Calculated properties

SrCo2Ga2 (No. 139) | DFT-r2SCAN | theoretical density: 6.23 g/cm^3 | decomposition energy (negative if stable): 204 meV per atom | cohesive energy (E_coh): 3.54 eV atom⁻¹ | DOS at E_F: 0.09 per eV per atom
Mg4Fe3O7 (No. 166) | r2SCAN+rVV10 | theoretical density: 4.76 g/cm^3 | decomposition energy (negative if stable): 91 meV per atom | cohesive energy (E_coh): 5.27 eV atom⁻¹ | DOS at E_F: 0.24 per eV per atom
NO3Cl (P212121) | r2SCAN+D4 | theoretical density: 2.09 g/cm^3 | decomposition energy (negative if stable): 53 meV per atom
CuPtSbS3 (P21) | DFT-r2SCAN | theoretical density: 6.99 g/cm^3 | cohesive energy (E_coh): 3.79 eV atom⁻¹ | DOS at E_F: 0.054 per eV per atom
ScNbB4 (P6/mmm) | DFT-r2SCAN | theoretical density: 5.27 g/cm^3 | cohesive energy (E_coh): 6.81 eV atom⁻¹ | DOS at E_F: 0.15 per eV per atom
YFeI (P-3m1) | DFT-r2SCAN | theoretical density: 5.50 g/cm^3 | cohesive energy (E_coh): 4.04 eV atom⁻¹ | DOS at E_F: 0.35 per eV per atom
Rb2KAgF6 (No. 14) | DFT-r2SCAN | theoretical density: 3.88 g/cm^3 | decomposition energy (negative if stable): -31 meV per atom | cohesive energy (E_coh): 3.39 eV atom⁻¹
FeF4 (Fdd2) | r2SCAN+U+rVV10 | theoretical density: 3.78 g/cm^3 | decomposition energy (negative if stable): 33 meV per atom